crystal  symmetry  system  method  remark  result
pyrite-type IrO2  -  As incorporated on the Ir sublattice, 1-in-16 replacement  r2SCAN+SOC  -  ΔE_sub 0.1 eV
RbScTe2  R-3m  (11-20) surface, 8.5 Å film  DFT (r2SCAN)  -  E_vac − E_VBM 4.5 eV
Mn2Co3Ge  Cmmm, no. 65  -  DFT (r2SCAN)  -  DOS near EF (about ±0.4 eV) 0.649 states/eV per atom; spin polarisation of the electronic states near the Fermi level 25.97 %; max. atomic spin moment ms 3.385 μ_B
LaYInGa (110)  P4mm, no. 99  13.0 Å slab  r2SCAN+SOC  -  work function φ 3.4 eV
Nb5TiC6  C2/m, no. 12  neutral C vacancy (site 2 of 2), supercell size: 36 atoms, reference: pure elements  hybrid DFT (HSE06)  doubtful: it includes the strain energy of another functional's geometry  defect formation energy 0.2 eV
ullmannite-type IrBiSe (001)  -  12.6 Å slab  HSE12s+SOC  -  theoretical VBM–CBM gap 0.6 eV
MgPSe3  R-3, no. 148  nanosheet, number of layers: 1  HSE06+D3  doubtful: two programs disagree under rVV10  me* 0.41 m0
TiNi2Ga  P4/mmm, no. 123  -  DFT (PBEsol)  -  DOS near EF (about ±0.2 eV) 0.802 states/eV per atom; mean carrier speed at the Fermi energy 2.639 10⁵ m/s
Ag5AuIn4Sb4  P-1, no. 2  -  DFT (r2SCAN)  -  avg. NN distance rNN 2.793 Å; mean interatomic distance between gold and its 7 nearest neighbouring atoms 2.865 Å; mean interatomic distance between silver and its 7 nearest neighbouring atoms 2.888 Å
CrRu3 (001)  Pmmn, no. 59  9.2 Å slab  hybrid DFT (HSE06)  -  theoretical VBM–CBM gap 0.0 eV
Y8Co3IrPd2  Pm, no. 6  -  HISS  -  cell volume per atom 22 Å³ per atom
BaSrLi2Bi2Te6  Pm, no. 6  -  DFT (PBEsol)  -  me* 0.20 m0